Simulation summary

1. P42/mnm RuO2(101) on P42/mnm MgF2(101), fit 2: r²SCAN+rVV10 (remark: this method failed a lab check: work of separation) work of separation (WoS) 2.08 J m⁻²
2. hexagonal Na3Sb(10-11) on tetragonal CuGaSe2(103): r²SCAN+rVV10 work of separation (WoS) 0.984 J m⁻², minimum distance across the interface d_min 2.62 Å, interfacial dipole energy -2.25 eV
3. hexagonal MoP(10-10) on ferroelectric orthorhombic HfO2(100): r²SCAN+rVV10 (remark: this method failed a lab check: work of separation) work of separation (WoS) 0.797 J m⁻²
4. corundum-type Cr2O3(01-12) on trigonal AlPO4(10-10), coincidence cell 2: r²SCAN+rVV10 work of separation (WoS) 1.12 J m⁻², minimum distance across the interface d_min 1.82 Å, interfacial dipole energy -1.71 eV
5. hexagonal CaAgP(10-10) on orthorhombic SrZnO2(101): r²SCAN+rVV10 work of separation (WoS) 1.28 J m⁻², minimum distance across the interface d_min 2.23 Å, interfacial dipole energy -0.0177 eV
6. CaF2-type NiSi2(110) on hexagonal Ru(10-11), coincidence cell 3: r²SCAN+rVV10 work of separation (WoS) 4.46 J m⁻², minimum distance across the interface d_min 2.29 Å, junction contact potential -0.359 eV
7. Pm-3m HfRu(110) on R3m MoS2(0001): r²SCAN+rVV10 (remark: this method failed a lab check: work of separation) work of separation (WoS) 1.57 J m⁻²
8. I4/mcm BaTe2(112) on P4/mmm K2PtCl4(001), fit 2: r²SCAN+rVV10 work of separation (WoS) 0.324 J m⁻², minimum distance across the interface d_min 3.23 Å, interfacial dipole energy 2.37 eV
9. In(101) on Ti-ended CaTiO3(010) (orthorhombic perovskite structure): r²SCAN+rVV10 (remark: this method failed a lab check: a work of adhesion's change between two substrates) interfacial cleavage energy 0.640 J m⁻², adhesion work (no more than twice the surface energy of the metal) 0.637 J m⁻², angle of contact 76.5 °
10. Nb(110) deposited on LaAlO3(10−10): r²SCAN+rVV10 (remark: this method failed a lab check: a work of adhesion's change between two substrates) interfacial cleavage energy 1.78 J m⁻², adhesion work (no more than twice the surface energy of the metal) 1.78 J m⁻², angle of contact 106 °
11. orthorhombic LaRh(010) on monoclinic BiS2(10-1): r²SCAN+rVV10 (remark: this method failed a lab check: work of separation) work of separation (WoS) 2.78 J m⁻²
12. cubic RuAl(100) on cubic GaP(100), coincidence cell 2: r²SCAN+rVV10 (remark: this method failed a lab check: work of separation) work of separation (WoS) 4.31 J m⁻²
13. orthorhombic Ba2ZnSb2(011) on rhombohedral RbSmO2(10-14), coincidence cell 2: r²SCAN+rVV10 work of separation (WoS) 0.566 J m⁻², minimum distance across the interface d_min 2.48 Å, interfacial dipole energy 0.889 eV
14. tetragonal Mn3Ga(112) on tetragonal Ta3B2(111): r²SCAN+rVV10 work of separation (WoS) 4.59 J m⁻², minimum distance across the interface d_min 2.09 Å, junction contact potential 0.288 eV
15. bct In(001) on A15 Nb3Te(100): r²SCAN+rVV10 work of separation (WoS) 2.39 J m⁻², minimum distance across the interface d_min 2.86 Å, junction contact potential 0.332 eV
16. cubic NbO(110) on cubic LaAlO3(110): r²SCAN+rVV10 (remark: this method failed a lab check: work of separation) work of separation (WoS) 1.68 J m⁻²